Simulation summary

Crystal	Symmetry	System	Method	Remark	Result
tetragonal Ru2ThGe2	I4/mmm	Bi atom occupying a Ge lattice site (BiGe), 1 in 10	DFT (PBEsol)	-	D(E) averaged from about 0.4 eV below to about 0.4 eV above E_F 0.493 states/eV per atom
WC-type molybdenum phosphide	-	(11-20) surface, 11.3 Å film	DFT (PBEsol)	-	electron work function 4.65 eV
Mg2FeNiF8	Immm	-	SevenNet-l3i5 (machine-learned potential)	-	mean atomic volume 11.7 Å³/atom
orthorhombic HfGeO4 (hafnium germanate)	Cmmm	Si atom occupying a Ge lattice site (SiGe), 1 in 4	AM05	-	calculated largest spacing between adjacent energy levels near the Fermi level 1.432 eV; calculated occupied-unoccupied gap 1.432 eV
monoclinic Co2Pd3CrO6	C2/m	-	DFT (PBEsol)	-	magnetization M 0.25 μ_B/atom
hexagonal W3NbSe8	P-6m2	neutral W-on-Se antisite (WSe) (site 2 of 4), 36-atom cell	r2SCAN+rVV10	-	D(E) averaged from about 0.4 eV below to about 0.4 eV above E_F 0.311 states/eV per atom
monoclinic Zn3Be3S4Se2	Cm	(0 1 0) surface, 5.6 Å film	DFT (PBEsol)	doubtful: it includes the strain energy of another functional's geometry	surface energy per unit area 0.71 J m-2
CdCl2 (cadmium chloride)	-	Sb atom occupying a Cd lattice site (SbCd) in a sheet, 8.33% Sb	DFT (r2SCAN)	-	vertical distance between the top and bottom atoms 2.881 angstrom; mean dopant–neighbour distance over the 6 closest atoms 2.842 angstrom; areal strain based on area per atom 3.081 %